gaseous InMe(OiPr)⁺, singlet, cation of: isopropoxo(methyl)indium by ωB97X-D3(BJ) → central atom–ligand distance d(In–C) 2.075 Å, In–O distance 1.897 Å, angle subtended at In by C and O 173 deg